DFT results

VWMo (space group Amm2, No. 38) | DFT-r2SCAN | ε″ (interband, 3 eV): 21 | ε″ (interband, 5 eV): 20